lead tin sulfide (Pb4SnS5) in C2/m, monoclinic
functional: MACE-MPA-0 (machine-learned potential)
bulk modulus: 50 GPa

Ti2CN in I41/amd, tetragonal
functional: DFT (PBE)
density of states within about 0.4 eV of the Fermi level: 0.306 states/eV per atom

MgSiO3 in R32, rhombohedral
functional: MACE-MPA-0 (machine-learned potential)
formation energy: -2.75 eV/atom
measured: MgSiO3 (enstatite, Pbca): formation enthalpy = -1550 kJ/mol (298 K)

TiAlO3 in R3c
functional: optB86b-vdW
magnetic moment: 0.20 μB/atom

hexagonal diamond Sn(0001) slab, 11.3 Å layer with hydrogen surface passivation
functional: DFT (PBEsol)
remark: doubtful
density of states within about 0.2 eV of the Fermi level: 0.022 states/eV per atom

B1 BaO
functional: DFT (PBE)
lattice constant a: 5.615 Å
density: 5.754 g/cm³
mean distance to the nearest neighbour: 2.807 Å
shortest distance between two atoms: 2.807 Å
measured: a = 5.524 Å, density = 5.992 g/cm³ (cubic, single crystal, 298 K)

Sb2Se3 in Pnma
functional: PET-MAD-S 1.6+D3(BJ) (machine-learned potential)
formation energy: -0.29 eV/atom
measured: formation enthalpy = -127 kJ/mol (orthorhombic)

rhombohedral Al4C3 in R-3m, (11-20) surface, 8.3 Å film
functional: HSEsol
electron affinity: 3.61 eV